First-principles data

| compound | space group | system | theory | remark | E_f [eV] |
|---|---|---|---|---|---|
| InGa3P2As2 | Pmm2, orthorhombic | neutral H_i, 32-site supercell, all Δμ = 0 relative to the elemental phases | PET-OMat-S (machine-learned potential) | - | 1.03 |
| Na2NbVS4 | P-6m2, hexagonal | neutral S_Na, 32-site supercell, all Δμ = 0 relative to the elemental phases | AM05 | doubtful: it includes the strain energy of another functional's geometry | 2.01 |
| SrCa2Mg9 | R-3m, rhombohedral | neutral v_Mg (site 3 of 3), 48-site supercell, all Δμ = 0 relative to the elemental phases | WC | doubtful: it includes the strain energy of another functional's geometry | 1.03 |
| Pd5In6 | C2/m, monoclinic | neutral v_In (12-fold site), 33-site supercell, μ_Pd at the Pd-rich limit | r2SCAN+D3(BJ)-ATM | - | 0.48 |
| Pt2Cu | P3m1, trigonal | neutral v_Pt (site 1 of 4), 36-site supercell, μ_Pt at the Pt-rich limit | HSE | doubtful: it includes the strain energy of another functional's geometry | 1.63 |
| In7As5Sb2 | I-4m2, tetragonal | neutral v_In (site 3 of 4), 28-site supercell, all Δμ = 0 relative to the elemental phases | PET-MAD-S 1.6 (machine-learned potential) | - | 2.77 |
| Sc4IrCo2 | R-3m, rhombohedral | neutral v_Co, 28-site supercell, all Δμ = 0 relative to the elemental phases | r²SCAN | - | 0.43 |
| Y8Si3PTe4 | R-3m, rhombohedral | neutral Si_i, 32-site supercell, all Δμ = 0 relative to the elemental phases | mBEEF | doubtful: it includes the strain energy of another functional's geometry | 2.67 |
| Hg2Zn4SeTe5 | P3m1, trigonal | neutral v_Te (site 2 of 5), 48-site supercell, all Δμ = 0 relative to the elemental phases | LDA | doubtful: it includes the strain energy of another functional's geometry | 2.16 |
| Rb5AuO2Po | P4/mmm, tetragonal | neutral v_Po, 36-site supercell, all Δμ = 0 relative to the elemental phases | PET-MAD-S 1.6 (machine-learned potential) | - | 3.92 |
| In3AlAs4 | R-3m, rhombohedral | neutral Al_In (site 1 of 2), 32-site supercell, all Δμ = 0 relative to the elemental phases | HSE | doubtful: it includes the strain energy of another functional's geometry | -0.16 |
| V2ZnN | R-3m, rhombohedral | neutral Va_N, 28-site supercell, all Δμ = 0 relative to the elemental phases | PET-OMat-S (machine-learned potential) | - | 2.91 |
| Hf4C3Ge | P63/mmc | neutral Hf vacancy (3-fold site), 48-atom cell, from the pure elements | GGA-PBEsol | doubtful | 5.76 |
| nickel | R-3m, rhombohedral | neutral Ni_i, 27-site supercell, all Δμ = 0 relative to the elemental phases | HSE | doubtful: it includes the strain energy of another functional's geometry | 5.52 |
| Zr3Pd2Zn | P4mm | neutral Pd vacancy (13-fold site), 24-atom cell, from the pure elements | r2SCAN-L | doubtful: it includes the strain energy of another functional's geometry | 1.86 |
| dicobalt nitride | Pbcn, orthorhombic | neutral v_Co, 24-site supercell, μ_N at the N-rich limit | r²SCAN | doubtful: it includes the strain energy of another functional's geometry | 0.11 |
| RbMgBiCl6 | P312, trigonal | neutral Cl_i, 27-site supercell, all Δμ = 0 relative to the elemental phases | PET-OMat-S (machine-learned potential) | - | 0.57 |
| Hf2ZrTiTe8 | - | neutral Hf vacancy in a sheet, 36-atom cell, from the pure elements | LDA | doubtful: it includes the strain energy of another functional's geometry | 4.53 |
| BaCa2LaAg4 | R-3m, rhombohedral | neutral Ca_La, 32-site supercell, all Δμ = 0 relative to the elemental phases | r2SCAN+D3(BJ)-ATM | - | 0.21 |
| Cd8S7Se | Pmm2, orthorhombic | neutral Cd_i, 32-site supercell, all Δμ = 0 relative to the elemental phases | LDA | doubtful: it includes the strain energy of another functional's geometry | 2.23 |
| Zr4CuC2N | R-3m, rhombohedral | neutral v_Cu, 32-site supercell, all Δμ = 0 relative to the elemental phases | BEEF-vdW | doubtful: it includes the strain energy of another functional's geometry | 0.82 |
| Cd6HgS5Se2 | R3m, rhombohedral | neutral v_Cd (site 6 of 6), 42-site supercell, all Δμ = 0 relative to the elemental phases | SCAN+rVV10 | doubtful: it includes the strain energy of another functional's geometry | 4.37 |
| In8PAs6Sb | Cm | neutral As vacancy (site 2 of 6), 32-atom cell, from the pure elements | LDA | doubtful: it includes the strain energy of another functional's geometry | 2.49 |
| InGaPSb | I212121, orthorhombic | neutral Ga_In, 32-site supercell, all Δμ = 0 relative to the elemental phases | r²SCAN | - | -0.10 |